kesterite ZnAg2SiSe4, Si-on-Zn antisite (Si_Zn), Δμ at the growth limit of lowest defect ΔH_f | r2SCAN with HSE06 band edges | formation energy in the +2 charge state with the Fermi level at the valence band maximum: -0.45 eV | formation energy in the +1 charge state with the Fermi level at the valence band maximum: 0.95 eV | formation energy in the 0 charge state with the Fermi level at the valence band maximum: 1.78 eV | formation energy in the -1 charge state with the Fermi level at the valence band maximum: 4.14 eV | formation energy in the -2 charge state with the Fermi level at the valence band maximum: 6.33 eV
AgBaSF (space group P4/nmm), vacant Ag site (Va_Ag) | HSE | acceptor ionization energy (0/-): 0.07 eV | acceptor level (0/-) below E_c: 2.45 eV
Sc3Cu2CsTe6 (20-1) (space group C2/m), outermost layer half a layer of Cs, subsurface Te, from the bulk band edges | HSE | VBM depth below vacuum: 3.57 eV
Al12W (211) (space group Im-3), outermost layer half a layer of Al, subsurface Al | r²SCAN | out-of-plane displacement of outer aluminum atoms (positive away from the slab centre): -0.20 Å